{"formula": "an O vacancy near the interface of SiO2 on 4H-SiC(1-100)", "case": "3.2 Å into the amorphous SiO2 from interface 2, at a site bonded to 2 Si", "xc": "DFT-HSE06", "remark": "one site in one model; a metastable level; not converged with the cell's size; this method missed its lab check; includes rebonding", "E_vert(+2 → +1) − EV in 4H-SiC [eV]": 3.20, "Franck-Condon relaxation energy in charge state +1 after the vertical transition from +2 [eV]": 2.48, "configuration coordinate displacement ΔQ for the +2/+1 transition [amu^½ Å]": 5.2}